Computed values

HfZrCl8 (P2, no. 3), biaxially strained by +3% in the (001) plane, cell otherwise fixed by rev-vdW-DF2 (remark: doubtful) → hole effective mass (harmonic mean over directions) 2.335 m_e
Bi5GaSe4Te5 (P3m1, no. 156) by r2SCAN+D3(BJ) (remark: doubtful: the gap is so narrow that the bands may be inverted) → hole effective mass (harmonic mean over directions) 0.593 m_e
RbKH4N2 (Pm, no. 6), +0.75% strain applied along the [100] axis by r²SCAN (remark: doubtful) → hole effective mass (harmonic mean over directions) 1.876 m_e
21R-SiC (R3m, no. 160), +1.5% [0001] uniaxial strain, lateral dimensions fixed by PBE → hole effective mass (harmonic mean over directions) 0.687 m_e, strain energy per atom 3.790 meV atom⁻¹, uniaxial normal stress (compression negative) 7.718 GPa [lab value: unstrained SiC (phase not stated): hole mass 1 m_e]
WMoS2Se2 (P-3m1, no. 164) by GFN1-xTB (tight binding) (remark: doubtful: it relaxed to a cell whose proportions differ from the given one's by over 8%) → hole effective mass (harmonic mean over directions) 0.947 m_e
SnWO5 (Cc), -1% uniaxial strain along [010] by PBEsol (remark: doubtful) → hole effective mass (harmonic mean over directions) 5.787 m_e
SnO (Cmc2_1, no. 36), external pressure of 2 GPa by SCAN → hole effective mass (harmonic mean over directions) 0.877 m_e
GeBi2SeTe3 (R3m, no. 160) by vdW-DF (remark: doubtful: the gap is so narrow that the bands may be inverted) → hole effective mass (harmonic mean over directions) 0.369 m_e
CdHgZn2Te4 (R3m) by PBEsol (remark: doubtful: the gap is so narrow that the bands may be inverted) → hole effective mass (harmonic mean over directions) 0.072 m_e
Ag2ZnC4N4S4 (C2/c, no. 15), +1.5% strain applied along the [100] axis by PBEsol (remark: doubtful) → hole effective mass (harmonic mean over directions) 3.944 m_e
H2YGaO4 (Pm, no. 6), -2% (001) biaxial strain by PBE (remark: doubtful) → hole effective mass (harmonic mean over directions) 1.832 m_e
PbSbAsO6 (P312, no. 149) by r²SCAN → hole effective mass (harmonic mean over directions) 0.636 m_e
Li2MgNb2O7 (I4/mmm, no. 139) by PBE (remark: doubtful) → hole effective mass (harmonic mean over directions) 2.086 m_e
GeC (F-43m, no. 216), in the SiC lattice by SCAN → hole effective mass (harmonic mean over directions) 0.353 m_e
Ta3VO10 (Pm, no. 6), +0.8% (001) biaxial strain by r²SCAN → hole effective mass (harmonic mean over directions) 2.404 m_e, strain energy per atom 1.241 meV atom⁻¹, ⟨σ∥⟩ (tension positive) 2.103 GPa
BaCaZr2O6 (I-42m) by LDA → hole effective mass (harmonic mean over directions) 1.305 m_e